First-principles data

Q: What does LAK + Boltzmann transport with a constant mean free path give for Sr2Rh5B4 in Fmmm, No. 69 (r2SCAN-relaxed structure, a < b < c) (remark: the same calculation in r2SCAN missed its lab check)?
A: The nH(295 K) from the magnitude of the mean Hall coefficient is 1.30 ×10²² cm⁻³ and the μ_Hall/ℓ (T = 295 K, MFP ℓ in nm) is 2.44 cm² V⁻¹ s⁻¹.

Q: What does r2SCAN + Boltzmann transport with a constant mean free path give for Sc2Pd in Fd-3m, No. 227 (relaxed using the r2SCAN functional) (remark: this method missed its lab check; it has a gap, or nearly one, in some functional, so may be no metal; the bands' parts of the mean Hall coefficient nearly cancel, so unequal scattering could change even its sign)?
A: The nH(295 K) from the magnitude of the mean Hall coefficient is 3.77 ×10²² cm⁻³ and the μ_Hall/ℓ (T = 295 K, MFP ℓ in nm) is 0.262 cm² V⁻¹ s⁻¹.

Task: estimate the LAK + Boltzmann transport with a constant mean free path result for NbReSi in P-62m (r2SCAN structure) (remark: the same calculation in r2SCAN missed its lab check; so anisotropic that a polycrystal's value can lie far from the mean).
Answer: nH(295 K) from the magnitude of the mean Hall coefficient 3.46 ×10²² cm⁻³ and μ_Hall/ℓ (T = 295 K, MFP ℓ in nm) 0.962 cm² V⁻¹ s⁻¹

Task: estimate the r2SCAN + Boltzmann transport with a constant mean free path result for HfBeSi in P6_3/mmc, No. 194 (relaxed using the r2SCAN functional) (remark: this method missed its lab check; the bands' parts of the mean Hall coefficient nearly cancel, so unequal scattering could change even its sign).
Answer: nH(295 K) from the magnitude of the mean Hall coefficient 1.31 ×10²² cm⁻³ and μ_Hall/ℓ (T = 295 K, MFP ℓ in nm) 1.17 cm² V⁻¹ s⁻¹

Q: What does r2SCAN + Boltzmann transport with a constant mean free path give for Cr5B3 in I4/mcm, No. 140 (relaxed using the r2SCAN functional) (remark: this method missed its lab check)?
A: The nH(295 K) from the magnitude of the mean Hall coefficient is 4.48 ×10²² cm⁻³ and the μ_Hall/ℓ (T = 295 K, MFP ℓ in nm) is 1.77 cm² V⁻¹ s⁻¹.

Q: What does r2SCAN + Boltzmann transport with a constant mean free path give for Heusler Au2ZrIn (relaxed using the r2SCAN functional) (remark: this method missed its lab check)?
A: The nH(295 K) from the magnitude of the mean Hall coefficient is 1.39 ×10²² cm⁻³ and the μ_Hall/ℓ (T = 295 K, MFP ℓ in nm) is 3.09 cm² V⁻¹ s⁻¹.

Task: estimate the r2SCAN + spin-orbit coupling + Boltzmann transport with a constant mean free path result for BaRhGe3 in I4mm (r2SCAN structure) (remark: the same calculation in r2SCAN missed its lab check).
Answer: nH(295 K) from the magnitude of the mean Hall coefficient 14.8 ×10²² cm⁻³ and μ_Hall/ℓ (T = 295 K, MFP ℓ in nm) 0.210 cm² V⁻¹ s⁻¹

Task: estimate the r2SCAN + Boltzmann transport with a constant mean free path result for Heusler ScPd2Sn (relaxed using the r2SCAN functional) (remark: this method missed its lab check).
Answer: nH(295 K) from the magnitude of the mean Hall coefficient 1.63 ×10²² cm⁻³ and μ_Hall/ℓ (T = 295 K, MFP ℓ in nm) 2.74 cm² V⁻¹ s⁻¹

Task: estimate the PBEsol + Boltzmann transport with a constant mean free path result for Re3N in P-6m2 (r2SCAN structure) (remark: the same calculation in r2SCAN missed its lab check).
Answer: nH(295 K) from the magnitude of the mean Hall coefficient 12.7 ×10²² cm⁻³ and μ_Hall/ℓ (T = 295 K, MFP ℓ in nm) 0.585 cm² V⁻¹ s⁻¹

Q: What does PBEsol + Boltzmann transport with a constant mean free path give for Ca5Ir in Pnma, No. 62 (relaxed using the r2SCAN functional, c the shortest axis and b the longest) (remark: the same calculation in r2SCAN missed its lab check)?
A: The nH(295 K) from the magnitude of the mean Hall coefficient is 0.975 ×10²² cm⁻³ and the μ_Hall/ℓ (T = 295 K, MFP ℓ in nm) is 2.05 cm² V⁻¹ s⁻¹.

Task: estimate the HSE06 + Boltzmann transport with a constant mean free path result for CaPdIn in Pnma, No. 62 (geometry optimized at the r²SCAN level, axis convention b < a < c) (remark: the same calculation in r2SCAN missed its lab check; so anisotropic that a polycrystal's value can lie far from the mean).
Answer: nH(295 K) from the magnitude of the mean Hall coefficient 2.69 ×10²² cm⁻³ and μ_Hall/ℓ (T = 295 K, MFP ℓ in nm) 1.39 cm² V⁻¹ s⁻¹

Task: estimate the HSE06 + Boltzmann transport with a constant mean free path result for ZrCuSn in Pnma (r2SCAN structure, axes b < a < c) (remark: the same calculation in r2SCAN missed its lab check; so anisotropic that a polycrystal's value can lie far from the mean).
Answer: nH(295 K) from the magnitude of the mean Hall coefficient 1.01 ×10²² cm⁻³ and μ_Hall/ℓ (T = 295 K, MFP ℓ in nm) 2.77 cm² V⁻¹ s⁻¹

Q: What does PBEsol + Boltzmann transport with a constant mean free path give for ScPt2In in Fm-3m (r2SCAN structure) (remark: the same calculation in r2SCAN missed its lab check; the lattice has imaginary phonons at 295 K in one or more functionals)?
A: The nH(295 K) from the magnitude of the mean Hall coefficient is 14.7 ×10²² cm⁻³ and the μ_Hall/ℓ (T = 295 K, MFP ℓ in nm) is 0.438 cm² V⁻¹ s⁻¹.

Q: What does HSE06 + Boltzmann transport with a constant mean free path give for MoSi2-type Ti2Pd in I4/mmm, No. 139 (relaxed using the r2SCAN functional) (remark: the same calculation in r2SCAN missed its lab check)?
A: The nH(295 K) from the magnitude of the mean Hall coefficient is 11.0 ×10²² cm⁻³ and the μ_Hall/ℓ (T = 295 K, MFP ℓ in nm) is 0.511 cm² V⁻¹ s⁻¹.

Q: What does PBEsol + Boltzmann transport with a constant mean free path give for B33 nickel titanium in Cmcm, No. 63 (relaxed using the r2SCAN functional, a the shortest axis and b the longest) (remark: the same calculation in r2SCAN missed its lab check)?
A: The nH(295 K) from the magnitude of the mean Hall coefficient is 5.95 ×10²² cm⁻³ and the μ_Hall/ℓ (T = 295 K, MFP ℓ in nm) is 0.516 cm² V⁻¹ s⁻¹.

Q: What does r2SCAN + Boltzmann transport with a constant mean free path give for LuNiGa4 in Cmcm (r2SCAN structure, axes a < c < b) (remark: this method missed its lab check; so anisotropic that a polycrystal's value can lie far from the mean)?
A: The nH(295 K) from the magnitude of the mean Hall coefficient is 2.64 ×10²² cm⁻³ and the μ_Hall/ℓ (T = 295 K, MFP ℓ in nm) is 1.50 cm² V⁻¹ s⁻¹.

Q: What does HSE06 + Boltzmann transport with a constant mean free path give for rock-salt TaC in Fm-3m (r2SCAN structure) (remark: the same calculation in r2SCAN missed its lab check)?
A: The nH(295 K) from the magnitude of the mean Hall coefficient is 6.38 ×10²² cm⁻³ and the μ_Hall/ℓ (T = 295 K, MFP ℓ in nm) is 1.40 cm² V⁻¹ s⁻¹.

Task: estimate the r2SCAN + Boltzmann transport with a constant mean free path result for Pd3Be in Cmcm, No. 63 (relaxed using the r2SCAN functional, a the shortest axis and b the longest) (remark: this method missed its lab check).
Answer: nH(295 K) from the magnitude of the mean Hall coefficient 3.66 ×10²² cm⁻³ and μ_Hall/ℓ (T = 295 K, MFP ℓ in nm) 1.43 cm² V⁻¹ s⁻¹

Q: What does LAK + Boltzmann transport with a constant mean free path give for WRh3 in P6_3/mmc, No. 194 (relaxed using the r2SCAN functional) (remark: the same calculation in r2SCAN missed its lab check)?
A: The nH(295 K) from the magnitude of the mean Hall coefficient is 4.40 ×10²² cm⁻³ and the μ_Hall/ℓ (T = 295 K, MFP ℓ in nm) is 1.34 cm² V⁻¹ s⁻¹.

Task: estimate the HSE06 + Boltzmann transport with a constant mean free path result for BaPdSn3 in I4mm (r2SCAN structure) (remark: the same calculation in r2SCAN missed its lab check).
Answer: nH(295 K) from the magnitude of the mean Hall coefficient 5.15 ×10²² cm⁻³ and μ_Hall/ℓ (T = 295 K, MFP ℓ in nm) 0.615 cm² V⁻¹ s⁻¹

Task: estimate the PBEsol + Boltzmann transport with a constant mean free path result for LaPdCd2 in Cmcm, No. 63 (relaxed using the r2SCAN functional, a the shortest axis and b the longest) (remark: the same calculation in r2SCAN missed its lab check; so anisotropic that a polycrystal's value can lie far from the mean).
Answer: nH(295 K) from the magnitude of the mean Hall coefficient 1.77 ×10²² cm⁻³ and μ_Hall/ℓ (T = 295 K, MFP ℓ in nm) 1.64 cm² V⁻¹ s⁻¹

Q: What does r2SCAN + spin-orbit coupling + Boltzmann transport with a constant mean free path give for NiHg4 in Im-3m (r2SCAN structure) (remark: the same calculation in r2SCAN missed its lab check)?
A: The nH(295 K) from the magnitude of the mean Hall coefficient is 0.919 ×10²² cm⁻³ and the μ_Hall/ℓ (T = 295 K, MFP ℓ in nm) is 2.58 cm² V⁻¹ s⁻¹.

Q: What does HSE06 + Boltzmann transport with a constant mean free path give for LaNi2Si in R-3m (r2SCAN structure) (remark: the same calculation in r2SCAN missed its lab check; so anisotropic that a polycrystal's value can lie far from the mean)?
A: The nH(295 K) from the magnitude of the mean Hall coefficient is 2.66 ×10²² cm⁻³ and the μ_Hall/ℓ (T = 295 K, MFP ℓ in nm) is 1.99 cm² V⁻¹ s⁻¹.

Task: estimate the r2SCAN + Boltzmann transport with a constant mean free path result for CaPtIn in Pnma, No. 62 (geometry optimized at the r²SCAN level, axis convention b < a < c) (remark: this method missed its lab check; so anisotropic that a polycrystal's value can lie far from the mean).
Answer: nH(295 K) from the magnitude of the mean Hall coefficient 6.67 ×10²² cm⁻³ and μ_Hall/ℓ (T = 295 K, MFP ℓ in nm) 0.558 cm² V⁻¹ s⁻¹

Task: estimate the PBEsol + Boltzmann transport with a constant mean free path result for W2B (tungsten hemiboride) in I4/mcm, No. 140 (relaxed using the r2SCAN functional) (remark: the same calculation in r2SCAN missed its lab check; the lattice has imaginary phonons at 295 K in one or more functionals).
Answer: nH(295 K) from the magnitude of the mean Hall coefficient 5.45 ×10²² cm⁻³ and μ_Hall/ℓ (T = 295 K, MFP ℓ in nm) 1.44 cm² V⁻¹ s⁻¹

Task: estimate the PBEsol + Boltzmann transport with a constant mean free path result for Sr2Au6Ga3 in R-3c, No. 167 (relaxed using the r2SCAN functional) (remark: the same calculation in r2SCAN missed its lab check).
Answer: nH(295 K) from the magnitude of the mean Hall coefficient 1.06 ×10²² cm⁻³ and μ_Hall/ℓ (T = 295 K, MFP ℓ in nm) 2.35 cm² V⁻¹ s⁻¹

Q: What does LAK + Boltzmann transport with a constant mean free path give for Li2Ni12P7 in P-6 (r2SCAN structure) (remark: the same calculation in r2SCAN missed its lab check; so anisotropic that a polycrystal's value can lie far from the mean)?
A: The nH(295 K) from the magnitude of the mean Hall coefficient is 2.75 ×10²² cm⁻³ and the μ_Hall/ℓ (T = 295 K, MFP ℓ in nm) is 1.22 cm² V⁻¹ s⁻¹.

Q: What does HSE06 + Boltzmann transport with a constant mean free path give for Nb4CoSi in P4/mcc, No. 124 (relaxed using the r2SCAN functional) (remark: the same calculation in r2SCAN missed its lab check)?
A: The nH(295 K) from the magnitude of the mean Hall coefficient is 2.41 ×10²² cm⁻³ and the μ_Hall/ℓ (T = 295 K, MFP ℓ in nm) is 1.49 cm² V⁻¹ s⁻¹.

Q: What does HSE06 + Boltzmann transport with a constant mean free path give for Cu5Sn2Te7 in C2 (r2SCAN structure, axes b < c < a) (remark: the same calculation in r2SCAN missed its lab check; without dispersion, so weakly bound layers or chains may lie too far apart)?
A: The nH(295 K) from the magnitude of the mean Hall coefficient is 0.356 ×10²² cm⁻³ and the μ_Hall/ℓ (T = 295 K, MFP ℓ in nm) is 3.93 cm² V⁻¹ s⁻¹.

Task: estimate the LAK + Boltzmann transport with a constant mean free path result for La2Sn5 in Cmmm (r2SCAN structure, axes a < c < b) (remark: the same calculation in r2SCAN missed its lab check; so anisotropic that a polycrystal's value can lie far from the mean).
Answer: nH(295 K) from the magnitude of the mean Hall coefficient 1.44 ×10²² cm⁻³ and μ_Hall/ℓ (T = 295 K, MFP ℓ in nm) 1.62 cm² V⁻¹ s⁻¹

Task: estimate the HSE06 + Boltzmann transport with a constant mean free path result for LaCoGe3 in I4mm, No. 107 (relaxed using the r2SCAN functional) (remark: the same calculation in r2SCAN missed its lab check).
Answer: nH(295 K) from the magnitude of the mean Hall coefficient 14.7 ×10²² cm⁻³ and μ_Hall/ℓ (T = 295 K, MFP ℓ in nm) 0.205 cm² V⁻¹ s⁻¹

Q: What does PBEsol + Boltzmann transport with a constant mean free path give for Mo5Ge3 in I4/mcm (r2SCAN structure) (remark: the same calculation in r2SCAN missed its lab check)?
A: The nH(295 K) from the magnitude of the mean Hall coefficient is 1.96 ×10²² cm⁻³ and the μ_Hall/ℓ (T = 295 K, MFP ℓ in nm) is 1.91 cm² V⁻¹ s⁻¹.